First-principles data

r2SCAN+rVV10 predicts that CsNaY3(O2)F9 in Ama2, orthorhombic has a ΔE_f of -3.80 eV atom⁻¹.
r2SCAN with independent particles and HSE06's gap, at 589 nm gives ordered PbHf0.25Ti0.75O3 in I4mm, tetragonal an optical birefringence at λ = 589 nm (provided ħω is below the direct bandgap) of 0.015 and an index of refraction at λ = 589 nm (if hν is below the direct bandgap) of 2.38.
DFT-r2SCAN predicts that Nb4CoGe in P4/mcc has a mass density of 8.53 g cm⁻³, a decomposition energy ΔE_d (compound minus competing phases) of 34 meV/atom, a cohesive energy of 5.99 eV atom⁻¹ and a DOS at the Fermi level of 0.81 per eV per atom.
DFT-HSE06 predicts that LuCu6Ta7O22 in C2 (temperature: 300) has a c-axis κ_l at T = 300 K obtained by solving the BTE at the HSE06 level of 1.28 W/(m K).